Crystal; System; Theory; Remark; Thermochemical threshold energy at 0 K [eV]
gas-phase dissociative ionization e⁻ + Ti(SiH3)(NMe2)3 → Ti(NMe2)3 + SiH3⁺ + 2 e⁻; -; ωB97M-V//ωB97X-D3(BJ); not checked against measurements; 10.37
gas-phase ion-pair formation e⁻ + Sb(NMe2)3 → Sb(NMe2)2⁻ + NMe2⁺ (rearranged) + e⁻; -; r2SCAN-D4//ωB97X-D3(BJ); not checked against measurements; 7.07
gas-phase ion-pair formation e⁻ + ZrCl3(dmae) → ZrCl2(dmae)⁺ + Cl⁻ + e⁻; dmae: 2-dimethylaminoethoxo; ωB97M-V//ωB97X-D3(BJ); not checked against measurements; 7.06
gas-phase dissociative electron attachment e⁻ + Pt(C2Me2)(CO)2 → Pt(CO)2⁻ + MeC≡CMe; C2Me2: 2-butyne; B2GP-PLYP-D3(BJ)//ωB97X-D3(BJ); not checked against measurements; 0.43